α-cristobalite SiO2(101) with 4.9 single silanols per nm², etch step (*O)SiF3 + HF(g) → *OH + SiF4(g) (HF breaking the last Si-O back bond, with a neighbouring group of the surface as the proton's relay; once the site has reacted with 2 HF), 1.63 nm² cell by HSE06-D3(BJ)//r2SCAN+rVV10 (remark: not checked against measurements) => adsorption energy before reaction (negative if bound) -0.66 eV, reaction energy (from the separated reactants to the separated products) -0.07 eV, reaction energy (from the separated reactants to the separated products, at the best site found) -0.11 eV, reaction energy (from the separated reactants to the adsorbed products, before desorption) -0.40 eV, desorption energy of the gaseous product 0.33 eV
chlorine-covered silicon (001)-2×1 surface with its in-plane lattice parameter changed by +1.5%, reaction H(g) + Cl* → HCl(g) (abstraction by a radical) at a surface Si atom, surface supercell of 2.44 nm² by HSE06-D3(BJ)//r2SCAN+rVV10 with a CCSD(T) cluster correction (remark: not checked against measurements) => adsorption energy before reaction (negative if bound) -0.01 eV, reaction energy (from the separated reactants to the separated products) -0.37 eV, reaction energy (from the separated reactants to the adsorbed products, before desorption) -0.51 eV, desorption energy of the gaseous product 0.14 eV
amorphous HfF₄, ligand transfer F* + BCl3 → Cl* + BFCl2, which hands Cl to a top Hf atom (originally bonded to 6 F), cell area 1.39 nm² by rev-vdW-DF2//r2SCAN+rVV10 (remark: not checked against measurements; one site of one small amorphous model) => adsorption energy before reaction (negative if bound) -0.43 eV, reaction energy (from the separated reactants to the separated products) -0.34 eV, reaction energy (from the separated reactants to the adsorbed products, before desorption) -0.45 eV, desorption energy of the gaseous product 0.11 eV
slab of Ge(110) whose top-layer atoms are each capped with one H, etch step (*Ge)(*GeH)GeF2 + HCl(g) → (*Ge)GeClF2 + *GeH2 (HCl breaking the Ge-Ge chain bond; once the site has reacted with 1 HF), in-plane cell area of 1.36 nm² by HSE06-D3(BJ)//r2SCAN+rVV10 with a ωB97M-V cluster correction (remark: not checked against measurements) => adsorption energy before reaction (negative if bound) -0.24 eV, reaction energy (from the separated reactants to the product) 0.49 eV
otherwise H-covered Si(110), reaction SiH4(g) → SiH3* + H* (dissociative adsorption; SiH3 goes to the Ge atom and H to the Si atom) at two bonded surface atoms (bare Si and bare Ge), 1.25 nm² cell by HSE06-D3(BJ)//r2SCAN+rVV10 (remark: not checked against measurements) => adsorption energy before reaction (negative if bound) -0.46 eV, reaction energy (from the separated reactants to the product) -2.16 eV
clean (0001)-oriented β-Si₃N₄ surface, etch step CCl4(g) → CCl3 (near the surface, with no covalent bond to it) + Cl (on 1 Si), where the CCl3 is held as a cation (CCl4 breaking its C-Cl bond), in-plane cell area of 1.50 nm² by rev-vdW-DF2//r2SCAN+rVV10 (remark: not checked against measurements; the surface is metastable, as it has a lower form) => adsorption energy before reaction (negative if bound) -0.86 eV, reaction energy (from the separated reactants to the product) -1.01 eV
bare InP (110) surface, reaction AsH3(g) → AsH2* + H* (dissociative adsorption; AsH2 goes to the In atom and H to the P atom) at two bonded surface atoms (bare In and bare P), simulation cell of area 1.47 nm² by RPBE//r2SCAN+rVV10 (remark: not checked against measurements) => adsorption energy before reaction (negative if bound) -0.10 eV, reaction energy (from the separated reactants to the product) -0.46 eV
otherwise H-terminated 4H-SiC(0001), reaction NH3(g) → NH2* + H* (dissociative adsorption) at two neighbouring top atoms (bare Si and bare Si), surface supercell of 0.98 nm² by HSE06-D3(BJ)//r2SCAN+rVV10 (remark: not checked against measurements; its electronic state is in doubt) => adsorption energy before reaction (negative if bound) -1.92 eV, reaction energy (from the separated reactants to the product) -3.81 eV
HfO₂(1̄11) (monoclinic, fluorinated surface, 18.3 F/nm²), ligand transfer F* + SiCl4 → Cl* + SiFCl3, which hands Cl to a top Hf atom (originally bonded to 5 F and 3 O; already with 1 Cl in place of as many F), cell area 1.31 nm² by r2SCAN+rVV10 (remark: not checked against measurements; the starting surface has a lower form; the surface is metastable, as it has a lower form) => adsorption energy before reaction (negative if bound) -0.46 eV, reaction energy (from the separated reactants to the separated products) 1.25 eV, reaction energy (from the separated reactants to the adsorbed products, before desorption) 0.29 eV, desorption energy of the gaseous product 0.96 eV
clean GaN(0001) 2x2, Ga adatom model, reaction HCl(g) → Cl* + H* (dissociative adsorption; Cl goes to the Ga adatom and H to the Ga rest atom) at an adatom and the nearest rest atom (bare Ga and bare Ga), surface supercell of 1.05 nm² by HSE06-D3(BJ)//r2SCAN+rVV10 (remark: not checked against measurements) => adsorption energy before reaction (negative if bound) -0.27 eV, reaction energy (from the separated reactants to the product) -2.09 eV
bare AlN(112̄0), reaction In(CH3)3(g) → In(CH3)2* + CH3* (dissociative adsorption; In(CH3)2 goes to the N atom and CH3 to the Al atom) at two bonded surface atoms (bare Al and bare N), surface supercell of 1.07 nm² by r2SCAN+rVV10 (remark: not checked against measurements) => adsorption energy before reaction (negative if bound) -2.32 eV
fluorinated α-Al2O3(1-102), with 8.2 terminal F and 8.2 bridging F per nm², etch step *AlF3 + HF(g) → *AlF3-F + H (on 1 O) (HF splitting its H-F bond), in-plane cell area of 1.22 nm² by r2SCAN+rVV10 (remark: not checked against measurements; the surface is metastable, as it has a lower form) => adsorption energy before reaction (negative if bound) -1.55 eV
bare r-TiO₂(110) (r = rutile), etch step F2(g) → F (on 1 O) + F (on 1 Ti) (F2 breaking its F-F bond), cell area 1.15 nm² by rev-vdW-DF2//r2SCAN+rVV10 (remark: not checked against measurements; sensitive to the slab's thickness) => adsorption energy before reaction (negative if bound) -0.21 eV, reaction energy (from the separated reactants to the product) -2.50 eV
SrF₂(111) slab, ligand transfer F* + Si(CH3)4 → CH3* + SiF(CH3)3, which hands CH3 to a top Sr atom (originally bonded to 7 F), cell area 1.29 nm² by RPBE//r2SCAN+rVV10 (remark: not checked against measurements) => adsorption energy before reaction (negative if bound) 0.18 eV, reaction energy (from the separated reactants to the separated products) 1.64 eV, reaction energy (from the separated reactants to the adsorbed products, before desorption) 1.69 eV, desorption energy of the gaseous product -0.05 eV
amorphous InGaZnO4 with 6.9 OH per nm², reaction O-SnMe3* + H2O → O-SnMe2(OH)* + CH4 (co-reactant's ligand exchange; following O-H* + SnMe4 → O-SnMe3* + CH4; the grafted Sn is bonded to one O of the surface), 1.16 nm² cell by ωB97M-V//r2SCAN+rVV10 (remark: not checked against measurements; one patch of a glass that a learned potential made) => adsorption energy before reaction (negative if bound) -0.79 eV, reaction energy (from the separated reactants to the separated products) -0.82 eV, reaction energy (from the separated reactants to the adsorbed products, before desorption) -0.95 eV, desorption energy of the gaseous product 0.13 eV